Q: What does r²SCAN give for the recoil ejection of H from the surface of α-quartz SiO2(10-10) with 7.6 vicinal silanols per nm² (hydrogen at the very top of the slab, attached through 1 H–O bond, recoiling perpendicularly outward, 0 K, 1.31 nm² cell)?
A: The pre-kick H-O surface-attachment bond length is 0.98 Å, the pre-kick Bader charge of the kicked H is 0.71 e and the mean partial charge from Bader analysis on the oxygen attached to it before momentum transfer is -1.51 e.